First-principles data

Crystal; Symmetry; Functional; Shear modulus [GPa]; Young's modulus [GPa]
Cu3WAsSe3; R3m; r2SCAN meta-GGA; 26; 65